Simulation summary

A substitutional N impurity adjacent to a substitutional C impurity in diamond-cubic germanium in No. 227 (at the measured lattice, charge -2, spin 1/2, about C1 symmetry, nucleus: Ge with 4 Ge at 2.45 to 2.54 Å, 5.61 Å from the atom with the most spin) was studied in DD-PBE0 on HSE06 geometries (remark: probably depends on the cell's size; rough, as it's sensitive to the k-mesh; the isotropic part lacks core polarization), where its ⁷³Ge isotropic HF parameter a equals -20.8 MHz and its ⁷³Ge dipolar hyperfine constant T (A∥ = a_iso + 2T) equals -3.09 MHz.